First-principles data

DFT (PBEsol) run on Y₃O₄Br in P4/mmm (remark: doubtful: the cell is unstable against strain in DFT) finished: elastic stiffness c11 = 186.5 GPa, elastic stiffness c12 = 65.55 GPa, elastic stiffness c13 = 19.17 GPa, elastic stiffness c33 = 86.22 GPa, elastic stiffness c44 = -8.42 GPa
PET-MAD-S 1.6 (machine-learned potential) run on SnAu₂Ag₂ in P3m1 finished: elastic stiffness c11 = 77.77 GPa, elastic stiffness c12 = 89.06 GPa, elastic stiffness c13 = 71.20 GPa, elastic stiffness c33 = 101.6 GPa, elastic stiffness c44 = 10.19 GPa
SevenNet-0 (machine-learned potential) run on MgBa₂S₃ in P-3m1 finished: elastic stiffness c11 = 50.68 GPa, elastic stiffness c12 = 61.09 GPa, elastic stiffness c13 = 38.13 GPa, elastic stiffness c33 = 87.78 GPa, elastic stiffness c44 = 18.11 GPa
DFT (PBEsol) run on Cs2I3BrF2 in I4mm finished: elastic stiffness c11 = 17.08 GPa, elastic stiffness c12 = 8.86 GPa, elastic stiffness c13 = 6.77 GPa, elastic stiffness c33 = 52.63 GPa, elastic stiffness c44 = -0.21 GPa
SevenNet-0 (machine-learned potential) run on NbLaS₄ in I4₁/a (remark: doubtful: the cell is unstable against strain in DFT) finished: elastic stiffness c11 = 77.03 GPa, elastic stiffness c12 = 47.64 GPa, elastic stiffness c13 = 40.62 GPa, elastic stiffness c33 = 66.92 GPa, elastic stiffness c44 = 12.92 GPa
r2SCAN meta-GGA run on CuNi in Pm-3m (remark: doubtful: the cell is unstable against strain in DFT) finished: elastic stiffness c11 = 173.9 GPa, elastic stiffness c12 = 199.4 GPa, elastic stiffness c44 = 128.5 GPa
MACE-MPA-0 (machine-learned potential) run on Hf2TaV3C4 in P-3m1 finished: elastic stiffness c11 = 320.1 GPa, elastic stiffness c12 = 93.16 GPa, elastic stiffness c13 = 88.47 GPa, elastic stiffness c33 = 381.6 GPa, elastic stiffness c44 = -319.6 GPa
DFT (PBEsol) run on Ru₂ZrN in P4/nmm (remark: doubtful: the cell is unstable against strain in DFT) finished: elastic stiffness c11 = 272.2 GPa, elastic stiffness c12 = 349.9 GPa, elastic stiffness c13 = 185.8 GPa, elastic stiffness c33 = 443.8 GPa, elastic stiffness c44 = 109.1 GPa
MACE-MPA-0+D3(BJ) (machine-learned potential) run on La₂OS₂ in P4/nmm (remark: doubtful: the cell is unstable against strain in DFT) finished: elastic stiffness c11 = 128.2 GPa, elastic stiffness c12 = 48.45 GPa, elastic stiffness c13 = 44.54 GPa, elastic stiffness c33 = 95.01 GPa, elastic stiffness c44 = -5.03 GPa
MACE-MPA-0+D3(BJ) (machine-learned potential) run on TiZrHfSiSe₈ in I-4 finished: elastic stiffness c11 = 80.17 GPa, elastic stiffness c12 = 106.5 GPa, elastic stiffness c13 = 50.71 GPa, elastic stiffness c33 = 121.2 GPa, elastic stiffness c44 = -23.53 GPa
DFT (PBEsol) run on PbFe₂Si in P4/mmm (remark: doubtful: the cell is unstable against strain in DFT) finished: elastic stiffness c11 = 171.4 GPa, elastic stiffness c12 = 75.72 GPa, elastic stiffness c13 = 38.11 GPa, elastic stiffness c33 = 141.7 GPa, elastic stiffness c44 = -30.46 GPa
rigid-ion Morse (force field) run on Ba2ZnO3 in P-3m1 (remark: doubtful: it relaxed to a cell whose proportions differ from the given one's by over 8%) finished: elastic stiffness c11 = 24.16 GPa, elastic stiffness c12 = 119.8 GPa, elastic stiffness c13 = 54.47 GPa, elastic stiffness c33 = 155.3 GPa, elastic stiffness c44 = 45.36 GPa
PET-OMAD-S+D3(BJ) (machine-learned potential) run on Na2InGaSe4 in I-4 (remark: doubtful: it relaxed to a cell whose proportions differ from the given one's by over 8%) finished: elastic stiffness c11 = 72.21 GPa, elastic stiffness c12 = 34.85 GPa, elastic stiffness c13 = 15.90 GPa, elastic stiffness c33 = 34.79 GPa, elastic stiffness c44 = 15.76 GPa
rigid-ion Morse (force field) run on Al₂Si₂O₇ in Fd-3m finished: elastic stiffness c11 = 582.8 GPa, elastic stiffness c12 = 111.4 GPa, elastic stiffness c44 = -13.32 GPa
MACE-MPA-0 (machine-learned potential) run on CoPt₂TiGe₂ in P-6m2 finished: elastic stiffness c11 = 142.2 GPa, elastic stiffness c12 = 275.1 GPa, elastic stiffness c13 = 115.8 GPa, elastic stiffness c33 = 349.1 GPa, elastic stiffness c44 = 11.74 GPa
DFT (PBEsol) run on OsSrF₆ in R-3, on the lattice of BaOsF6 (remark: doubtful: the cells may differ in a second way, such as a distortion that only some of them made, so their differences needn't come from the stated change) finished: elastic stiffness c11 = 15.77 GPa, elastic stiffness c12 = 53.69 GPa, elastic stiffness c13 = 30.70 GPa, elastic stiffness c33 = 82.59 GPa, elastic stiffness c44 = -57.35 GPa